wurtzite GaN with 33.3% Gd on the cation sublattice, (0001) layer biaxially strained by +2%, one Ga₃₂Gd₁₆N₄₈ quasirandom cell, no configurational averaging
functional: r²SCAN+rVV10
effective coordination of Ga atoms: 3.9
average length of bonds to Ga: 1.989 angstrom
effective coordination of Gd atoms: 4.1
average length of bonds to Gd: 2.282 angstrom
effective coordination of N atoms: 3.5
average length of bonds to N: 2.039 angstrom

wurtzite GaN with Lu on 33.3% of the cation sites, (0001) film at +1% biaxial strain, one quasi-random Ga32Lu16N48 cell
functional: r²SCAN+rVV10
effective coordination of Ga atoms: 4.0
average length of bonds to Ga: 1.976 angstrom
effective coordination of Lu atoms: 4.0
average length of bonds to Lu: 2.177 angstrom
effective coordination of N atoms: 3.7
average length of bonds to N: 2.020 angstrom

wurtzite GaN with 8.33% Li and 8.33% Ta on the cation sublattice, fully relaxed, single Ga₄₀Li₄Ta₄N₄₈ SQS
functional: r²SCAN+rVV10
effective coordination of Ga atoms: 3.8
average length of bonds to Ga: 1.939 angstrom
effective coordination of Li atoms: 3.7
average length of bonds to Li: 2.031 angstrom
effective coordination of Ta atoms: 4.0
average length of bonds to Ta: 1.958 angstrom

B-doped layered hexagonal GaN (20.8% of cation sites, layers held flat), fully relaxed, single Ga₃₈B₁₀N₄₈ SQS
functional: r²SCAN+rVV10
effective coordination of Ga atoms: 3.3
average length of bonds to Ga: 1.883 angstrom
effective coordination of B atoms: 2.9
average length of bonds to B: 1.502 angstrom
effective coordination of N atoms: 2.4
average length of bonds to N: 1.703 angstrom